clean Ir(111) surface, surface Ir atom (bonded to 9 Ir, and to Hf of the adsorbate; 0.1 Å above the adsorbate-free surface's top heavy atom; one of 2 alike) beside intact adsorbed HfCp(NMe2)3, surface coverage 0.98 nm⁻² | r2SCAN ΔSCF on r2SCAN+rVV10 geometries (remark: its lab check passed, but had no case like this; partly dissociated, with a bond stretched by over 18%) | BE(Ir 4f7/2) relative to the Fermi edge with single-line experimental calibration: 60.29 eV | Ir 4f7/2 chemical shift referenced to the substrate's own Ir 4f7/2 line: -0.52 eV | initial-state part of BE(Ir 4f7/2) − BE(substrate Ir 4f7/2): -0.64 eV | screening component of the substrate-referenced iridium 4f7/2 binding-energy shift: 0.12 eV